Calculated properties

Task: estimate the optB88-vdW result for Te substituting for P (site 2 of 4) in Ga3Al4P4As3 (space group R3m) (1 in 12) (remark: doubtful: it includes the strain energy of another functional's geometry).
Answer: substitution energy E_sub 1.44 eV

Task: estimate the SevenNet-l3i5 (machine-learned potential) result for a lead-on-aluminum substitution (Pb_{Al}) in tetragonal MnAl (manganese aluminum) (space group P4/mmm) (1 of 16 replaced).
Answer: substitution energy E_sub 2.10 eV

Task: estimate the WC result for an iodine-on-bromine substitution (I_{Br}) (site 1 of 2) in rhombohedral CsYIn2Br6 (space group R3) (1 of 18 replaced) (remark: doubtful: it includes the strain energy of another functional's geometry).
Answer: substitution energy E_sub 0.46 eV

Task: estimate the PBEsol result for a sulfur-on-arsenic substitution (S_{As}) in hexagonal KZnAs (space group P-6m2) (1 of 12 replaced) (remark: doubtful).
Answer: substitution energy E_sub -0.44 eV

Task: estimate the r2SCAN result for Zn substituting for Cd in MgCd2O3 (space group Cmc21) (1 in 12) (remark: doubtful: it includes the strain energy of another functional's geometry).
Answer: substitution energy E_sub -0.78 eV

Task: estimate the PBEsol result for a nickel-on-copper substitution (Ni_{Cu}) in cubic Cu3Zn (space group Pm-3m) (1 of 24 replaced).
Answer: substitution energy E_sub -0.16 eV

Task: estimate the HSE06 result for Sb substituting for Si in BaIr4Si4 (space group I4/m) (1 in 12).
Answer: substitution energy E_sub 2.11 eV

Task: estimate the r2SCAN result for an antimony-on-cadmium substitution (Sb_{Cd}) in cubic CdSe (cadmium selenide) (space group Fm-3m) (1 of 16 replaced).
Answer: substitution energy E_sub 0.76 eV

Q: What does r2SCAN give for Cd substituting for Sn in Ca3CoIn3Sn2 (space group P-62m) (1 in 6)?
A: The substitution energy E_sub is 0.44 eV.

Task: estimate the PBEsol result for a germanium-on-indium substitution (Ge_{In}) (9-fold site) in trigonal Y3PtIn5 (space group P31m) (1 of 15 replaced).
Answer: substitution energy E_sub -0.45 eV

Task: estimate the r2SCAN result for an aluminum-on-indium substitution (Al_{In}) in antiperovskite Ti3InN (1 of 8 replaced).
Answer: substitution energy E_sub -0.46 eV

Q: What does optB88-vdW give for a cadmium-on-bismuth substitution (Cd_{Bi}) in trigonal PdSn6Bi2 (space group P31m) (1 of 6 replaced) (remark: doubtful: it includes the strain energy of another functional's geometry)?
A: The substitution energy E_sub is -0.02 eV.

Q: What does PBEsol give for a bromine-on-selenium substitution (Br_{Se}) in tetragonal Pd8Zn2Se (space group P4/mmm) (1 of 4 replaced)?
A: The substitution energy E_sub is 1.52 eV.

Task: estimate the r2SCAN result for a niobium-on-tantalum substitution (Nb_{Ta}) in cubic Ta3Mn (space group Pm-3n) (1 of 24 replaced).
Answer: substitution energy E_sub 0.04 eV

Q: What does r²SCAN+D3(BJ)-ATM give for a chlorine-on-oxygen substitution (Cl_{O}) in tetragonal Cs3IrO4 (space group I4/mmm) (1 of 16 replaced)?
A: The substitution energy E_sub is -0.15 eV.

Task: estimate the r2SCAN result for a potassium-on-strontium substitution (K_{Sr}) (10-fold site) in orthorhombic SrRuO3 (SRO) (space group C222_1) (1 of 8 replaced).
Answer: substitution energy E_sub 3.06 eV

Task: estimate the r2SCAN result for a niobium-on-molybdenum substitution (Nb_{Mo}) (site 4 of 4) in tetragonal Mo4Ge3Si5 (space group P4mm) (1 of 16 replaced).
Answer: substitution energy E_sub -0.05 eV

Q: What does HSE06 give for a phosphorus-on-lithium substitution (P_{Li}) in rhombohedral LiLa2FeO6 (space group R-3) (1 of 4 replaced) (remark: not the ground state; doubtful: it includes the strain energy of another functional's geometry)?
A: The substitution energy E_sub is -5.87 eV.

Q: What does r²SCAN+SOC give for a platinum-on-palladium substitution (Pt_{Pd}) in orthorhombic HfPd (space group Cmcm) (1 of 12 replaced) (remark: doubtful: it includes the strain energy of another functional's geometry)?
A: The substitution energy E_sub is -1.13 eV.

Task: estimate the MACE-MPA-0 (machine-learned potential) result for a lead-on-silver substitution (Pb_{Ag}) in rhombohedral Ba4Ag2Ga (space group R-3m) (1 of 8 replaced).
Answer: substitution energy E_sub -0.59 eV

Q: What does optB88-vdW give for Si substituting for Ga in defect stannite ZnGa2Se4 (space group I-42m) (1 in 10) (remark: doubtful: it includes the strain energy of another functional's geometry)?
A: The substitution energy E_sub is 1.75 eV.

Q: What does MS-B86bl give for an aluminum-on-boron substitution (Al_{B}) in CeCo4B4-type YRh4B4 (1 of 16 replaced) (remark: doubtful: it includes the strain energy of another functional's geometry)?
A: The substitution energy E_sub is -0.23 eV.

Task: estimate the vdW-DF3-opt1 result for a niobium-on-bismuth substitution (Nb_{Bi}) in tetragonal La2BiO2 (space group I4/mmm) (1 of 5 replaced) (remark: doubtful: it includes the strain energy of another functional's geometry).
Answer: substitution energy E_sub 5.23 eV

Task: estimate the r2SCAN result for an ytterbium-on-lutetium substitution (Yb_{Lu}) in zircon-type lutetium orthovanadate (space group I4_1/amd) (1 of 6 replaced) (remark: doubtful).
Answer: substitution energy E_sub 1.35 eV